Calculated properties

According to GGA-PBEsol, WCu4Al [Cmmm] has an average volume per atom of 12.6 Å^3/atom.